Computed values

Compound & Method & Remark & Distance to the closest Cu atom at the foot of the step [angstrom] & Adatom Bader charge at the step's foot [e] & Unsigned Hirshfeld atomic spin moment at the foot of the step [Bohr magnetons] \\
\hline
single Ru adatom at a close-packed step on the Cu(100) surface & r²SCAN+rVV10 & the adatom is metastable, as it's lower once it enters or rearranges the surface & 2.46 & -0.04 & 2.07 \\